DFT (r2SCAN) gives Fe2Pd3 (Cmcm) a net moment of 1.5 μB/atom. r2SCAN+U gives AgFeSiO4 (I-4) a net moment of 0.0 μB/atom. r2SCAN+U predicts that Cs4TiO4 (cesium orthotitanate) (P-42_1c) has a net moment of 0.0 μB/atom. DFT (r2SCAN) predicts that Ca3ZrO5 (Cmcm) has a net moment of 0.0 μB/atom. DFT (r2SCAN) gives K3CoH6 (Fm-3m) a net moment of 0.0 μB/atom. r2SCANh predicts that Li31Mg8Mn7N28 (P1) (remark: the magnetic order is undecided) has a net moment of 0.2 μB/atom. r2SCAN+rVV10 predicts that Cs4Pb8Sn (I4mm) has a net moment of 0.0 μB/atom. DFT (r2SCAN) predicts that Ba3Ca4Gd3Lu3NiTe12 (R3) (remark: the magnetic order is undecided) has a net moment of 0.3 μB/atom. DFT (r2SCAN) gives BaCo2Ge2 (I4/mmm) a net moment of 0.0 μB/atom. r2SCAN+rVV10 gives HfNb2O7 (Pnna) a net moment of 0.0 μB/atom. DFT (r2SCAN) predicts that Mg2Sc2O5 (Cm) has a net moment of 0.0 μB/atom. r2SCAN+rVV10 predicts that Ti3PtP2 (Pm) has a net moment of 0.0 μB/atom. DFT (r2SCAN) predicts that AlBN2 (Pmc21) has a net moment of 0.0 μB/atom. DFT (r2SCAN) gives CoAlCrBSe6 (R3) (remark: the magnetic order is undecided) a net moment of 0.2 μB/atom. DFT (r2SCAN) predicts that La4NiTi2N7 (P4_2/mmc) (remark: the magnetic order is undecided) has a net moment of 0.1 μB/atom. r2SCAN+rVV10 predicts that LuAg3Br6 (P-31c) has a net moment of 0.0 μB/atom. DFT (r2SCAN) gives Zr5C3 (P2_1/m) a net moment of 0.0 μB/atom. DFT (r2SCAN) gives LaV2Ag (Cmcm) a net moment of 0.0 μB/atom. r2SCAN+U predicts that pyrochlore Mn2In2O7 has a net moment of 0.5 μB/atom. DFT (r2SCAN) predicts that Sr2RuNbO6 (P-62c) has a net moment of 0.0 μB/atom. r2SCAN+rVV10 predicts that RuSnSi2As5 (P-1) has a net moment of 0.0 μB/atom. DFT (r2SCAN) gives cubic PbVO3 a net moment of 0.2 μB/atom. r2SCAN+rVV10 predicts that Mo2CoAs3 (P6_3/mmc) (remark: the magnetic order is undecided) has a net moment of 0.0 μB/atom. r2SCAN+rVV10 gives Ag2InSbO6 (Pc) a net moment of 0.0 μB/atom. DFT (r2SCAN) predicts that Li2BeCl4 (Fddd) has a net moment of 0.0 μB/atom. r2SCAN+rVV10 predicts that CoAgAs (Pnma) has a net moment of 0.0 μB/atom. r2SCAN+U+rVV10 gives Mg4Co8Si16O39(OCN)F9 (P1) (remark: the magnetic order is undecided) a net moment of 0.3 μB/atom. DFT (r2SCAN) gives Ti2CoPd5 (I4/mmm) a net moment of 0.1 μB/atom. DFT (r2SCAN) gives Rh2Sn6Ge (P-3m1) a net moment of 0.0 μB/atom. r2SCAN+rVV10 predicts that CuCoSe2 (P6_3mc) has a net moment of 0.0 μB/atom. DFT (r2SCAN) gives ErFeZn2 (R3m) (remark: 4f moments left out) a net moment of 0.0 μB/atom. r2SCAN+U predicts that MgFeVO4 (Imma) has a net moment of 0.4 μB/atom.